Computed values

hydroxylated α-Al2O3(0001), with 15.3 bridging OH per nm², band of the O-H stretch of hydrogen-bonded OH bonded to two Al (the higher in wavenumber of 2 such; one mode per cell) at the reacting site before the step O-H* + O-Hf(OH)3* → (O)2Hf(OH)2* + H2O (earlier: HfCl4 binds at O-H and loses Cl as HCl, then H2O replaces the grafted group's Cl with OH, releasing HCl (three times)), 1.4 nm² cell / DFT (PBEsol) / mean length of the stretching bonds: 0.984 Å
TaBr5 adsorbed on Si-terminated TaSi2(10-12) precovered with 11.8 Si per nm², 1.53 nm² cell / rev-vdW-DF2 / net Bader charge on the adsorbate: -0.66 e / work function change on adsorption: 0.40 eV / highest harmonic wavenumber of the adsorbate: 228 cm-1